Computed values

Crystal; Space group; Method; Remark; Result
MgPb2S3; Immm, no. 71; SCAN+rVV10; doubtful; hole eff. mass (directional harmonic avg.) 0.269 m_0
Al5As4Sb; I-4m2; MS1; doubtful; hole eff. mass (directional harmonic avg.) 0.293 m_0
HfAuIn; F-43m, no. 216; DFT-PBEsol; doubtful: two programs disagree under PBEsol; hole eff. mass (directional harmonic avg.) 0.695 m_0
Cd5SeTe4; I-4, no. 82; r2SCAN+rVV10; -; hole eff. mass (directional harmonic avg.) 0.210 m_0
HgZn3TeSe3; Pm, no. 6; DFT-PBEsol; doubtful; hole eff. mass (directional harmonic avg.) 0.117 m_0
In5As2P3; R3m, no. 160; DFT (r2SCAN); -; hole eff. mass (directional harmonic avg.) 0.116 m_0
KRb3Sr4Bi3As; I4mm, no. 107; optPBE-vdW; doubtful; hole eff. mass (directional harmonic avg.) 0.981 m_0
Mg2HgZnS4; P3m1; DFT-PBEsol; -; "hole eff. mass (directional harmonic avg.) 0.419 m_0; VRH shear modulus G 19.41 GPa; polycrystalline Young's modulus (Hill) 52.71 GPa; C11 87.72 GPa; C12 49.94 GPa"
BaHgF4; P4/mmm, no. 123; DFT (r2SCAN); doubtful; hole eff. mass (directional harmonic avg.) 2.129 m_0
AgZnAsO4; I-4, no. 82; DFT (r2SCAN); doubtful; hole eff. mass (directional harmonic avg.) 2.178 m_0
LuGaAl2Se6; R3m, no. 160; AK13; -; hole eff. mass (directional harmonic avg.) 0.736 m_0
KMg4Sb3; R-3m, no. 166; DFT (r2SCAN); -; hole eff. mass (directional harmonic avg.) 0.317 m_0
ScGaCO; R-3m; MS0; -; hole eff. mass (directional harmonic avg.) 0.300 m_0
MgZnSe2; Pmn21; HLE17; -; hole eff. mass (directional harmonic avg.) 0.712 m_0
ZnSiSb2; Pna2_1, no. 33; DFT (r2SCAN); -; hole eff. mass (directional harmonic avg.) 0.146 m_0
Sc3Y2GaN6; P-6m2, no. 187; vdW-DF2; -; hole eff. mass (directional harmonic avg.) 0.363 m_0